r2SCAN meta-GGA run on La₃Si₂O₇Cl₃ (P2₁, #4), (101̄) surface finished: surface energy σ = 0.72 J/m^2
r2SCAN+rVV10 run on Zr₅TaSi₄ (P4/m, #83), (210) surface finished: surface energy σ = 2.50 J/m^2
r2SCAN meta-GGA run on Sc₃Te (Cmcm, #63), (001) surface finished: surface energy σ = 1.07 J/m^2
r2SCAN+rVV10 run on BaCu₂GeS₄ (P3₁21, #152), (101̄1) surface (remark: may be polar) finished: surface energy σ = 0.72 J/m^2